Within r2SCANh, BaTaO3 in Pm-3m is found to have a maximum on-site magnetic moment of 0.13 Bohr magnetons and a μ_0M_s of 0.06 T.